First-principles data

According to rev-vdW-DF2, an ordered monolayer of the carboxylic acid C7H5F9O2 (R-COOH → RCOO* + ½ H2, R = 1H,1H,2H,2H-perfluorohexyl) on clean TiN(100) (grafting density 3.2 molecules/nm², 2 per simulation cell) (remark: this kind of calculation missed its lab check; such tilts were far too large) has an average cant angle of the tails, measured from the surface normal of 51 deg.

According to DFT-r2SCAN, the Al-H pair (Al on Mo's site and interstitial H) in Mo (Im-3m) (supercell, N<sub>sites</sub> = 108) has an Al–H distance in the lowest-energy configuration found of 2.83 Å.

According to DFT-r2SCAN, a magnesium dopant on a titanium site (Mg<sub>Ti</sub>) in anatase TiO<sub>2</sub> (I4<sub>1</sub>/amd) (net spin moment: 1 μB for charge +1, 0 μB for charge 0) (remark: the same atoms are lower as another defect; such energies were too low in their lab check) has a vertical transition energy for radiative electron capture, initial charge state +1 of 1.17 eV.

At the LAK with a full core hole on r2SCAN geometries level, an O atom (of a hydroxyl; neighbours Ga at 2.00 Å (which has 5 O), In at 2.19 Å (5 O), In at 2.40 Å (6 O); H at 0.986 Å; 0.99 Å from the defect) at interstitial H (charge +1; as a hydroxyl; nearest metals Ga at 2.5 Å, In at 2.6 Å, Ga at 2.6 Å, In at 2.7 Å and In at 2.9 Å) in amorphous In-Ga mixed oxide with a molar In-to-Ga ratio of 1:2 (broadening width 1 eV, energies corrected to reproduce the experimental peak in ZnO) (remark: such values missed their lab check; a learned potential made the glass) shows an onset energy of the oxygen K-edge NEXAFS spectrum at the 0.25 Mb level of 533.75 eV, an O K-edge absorption centroid position in the 528–548 eV window of 539.47 eV, an energy of the 1st of 2 peaks in the oxygen K-edge X-ray absorption spectrum of 535.2 eV and a photon energy of O K-edge absorption peak 2 of 2 of 537.7 eV.

According to r2SCAN+rVV10, the band of the Ge-Si stretch of SiH3 bonded to Ge (mixed with the motion of the slab's own bonds; one mode per cell) at the reacting site after the step SiH3CH3(g) → SiH3* + CH3* (at the two atoms of one dimer (bare Si and bare Ge)) on Si (001) (2×1 phase, H-capped elsewhere) (cell covering 2.4 square nanometres) (remark: the product may have lower forms; less sure, as it couples to atoms that were held) has a harmonic frequency ω of 356 1/cm and a harmonic frequency with H replaced by D of 345 1/cm.

At the transition-state theory on RPBE//r2SCAN+rVV10 level, the reaction O-NbF4* + H2O → O-NbF3(OH)* + HF (co-reactant's ligand exchange; following O-H* + NbF5 → O-NbF4* + HF; the grafted Nb is bonded to one O and one OH of the surface) on α-cristobalite SiO<sub>2</sub>(101) surface with 4.9 single silanol groups/nm² (calculated in a cell of 1.63 square nanometers) (remark: r2SCAN+rVV10 missed its lab check on barriers; the products lie above the transition state) shows a log10 of the number of barrier crossings per second per free site from the gas at 1 Torr and 200 °C of -1.3, a log10 of the number of barrier crossings per second per free site from the gas at 1 Torr and 300 °C of -0.8, a log10 of the number of barrier crossings per second per free site from the gas at 1 Torr and 400 °C of -0.4, a log10 k for the surface reaction of the adsorbed reactant (k in s⁻¹, 100 °C) of 3.2, a log10 k for the surface reaction of the adsorbed reactant (k in s⁻¹, 200 °C) of 5.1 and a log10 k for the surface reaction of the adsorbed reactant (k in s⁻¹, 300 °C) of 6.3.

At the rev-vdW-DF2 level, an ordered monolayer of the thiol C11H25NS (R-SH → RS* + ½ H2, R = 11-aminoundecyl) on clean W(110) (grafting density 4.04 molecules/nm², 2 per simulation cell) (remark: this kind of calculation missed its lab check; such tilts were far too large) shows an average cant angle of the tails, measured from the surface normal of 44.5 deg.

At the r2SCAN+rVV10 level, Mg3 cluster adsorbed on clean RuO<sub>2</sub>(110) (adsorbed without reacting with the surface) (remark: this method missed its lab check; rests on an intact structure that is metastable against reacting with the surface; the slab's magnetism may be an artefact) shows an E(heaped or upright) − E(flat-lying) of 2.34 eV.